DFT results

| crystal | system | theory | remark | out-of-plane polar cation-anion offset in cation plane 1 [Å] | out-of-plane polar cation-anion offset in cation plane 2 [Å] | out-of-plane polar cation-anion offset in cation plane 3 [Å] | out-of-plane polar cation-anion offset in cation plane 4 [Å] | out-of-plane polar cation-anion offset in cation plane 5 [Å] | out-of-plane polar cation-anion offset in cation plane 6 [Å] |
|---|---|---|---|---|---|---|---|---|---|
| wurtzite-phase Al₀.₆₇Sc₀.₃₃N(0001) layer between two molybdenum (110) contacts held at the same potential | 8 cation planes thick, ordered alloy with zigzag chains of the rarer cation, bcc Mo strained to fit the film, abrupt single-domain model, polarized from bottom to top, with one N moved from the film's outermost layer into the electrode at the top interface, one per 83 Å², neutral cell, planes counted from the interface that the polarization points away from | r2SCAN+rVV10 | not checked against measurements | 0.53 | 0.50 | 0.51 | 0.51 | 0.51 | 0.51 |